Computed values

CsKBr2 in R-3m
functional: HSE12
calculated lowest direct bandgap: 5.773 eV
direction-averaged hole mass mh (harmonic mean): 1.567 m₀
VRH shear modulus G: 6.43 GPa
E_Hill: 16.45 GPa
elastic modulus C11: 19.88 GPa
elastic modulus C12: 7.12 GPa